Crystal, Symmetry, Case, Theory, Remark, Result
FePt₂Ni intermetallic, #123, uniaxial strain ∥ [001]: -0.75%, MACE-MPA-0 (machine-learned potential), -, strain energy per atom 0.250 meV atom⁻¹; axial stress under uniaxial loading (tensile positive) -0.758 GPa
SnGe3S8, P1, -, PET-MAD-S 1.6 (machine-learned potential), -, atomic volume 26 Å3/atom
Hg₄Be₃Se₂Te₅, #160, -, HSE06 hybrid DFT, -, computed band gap E_g 0.3 eV
SnCu intermetallic, #166, -, r²SCAN+rVV10, doubtful, avg. Fermi velocity v_F 13.29 10⁵ m/s
Mg₄STe₃, #8, -, PET-OMat-S (machine-learned potential), -, B_0 38 GPa
rubidium tin gallium fluoride (RbSnGaF₆), #1, -, GGA-PBEsol, -, B_0 18 GPa
hafnium tantalum tungsten silicide (Hf₄TaW₃Si₄), #121, ε_biax = -2.25% in the (001) plane, HSE06 hybrid DFT, -, atomic volume 16 Å3/atom
NiZn₃ intermetallic, #139, constrained to the NiAu₃ lattice, r2SCAN meta-GGA, -, computed band gap E_g 0.0 eV
KNa4F5, R-3m, -, r²SCAN+SOC, -, formation energy -2.9 eV per atom
Al3P2As, P3m1, -, r²SCANh, -, computed lowest direct band-gap energy E_dir 3.434 eV
HfGaAl intermetallic, #129, -, GGA-PBEsol, -, "stiffness matrix element C33 246.1 GPa; stiffness matrix element C44 27.18 GPa; ħω_p (directional average) 4.045 eV; Drude ħω_p (c-axis component) 4.446 eV; product of resistivity and electron mean free path, averaged over directions 16.06 10⁻¹⁶ Ω m²; in-plane ρ_0 × λ (⊥ c) 17.79 10⁻¹⁶ Ω m²"
Mn, R-3m, at 15 GPa, r²SCAN-L, -, "near-Fermi-level density of states (DOS, window half-width ≈ 0.2 eV) 1.344 states/eV per atom; avg. Fermi velocity v_F 2.954 10⁵ m/s"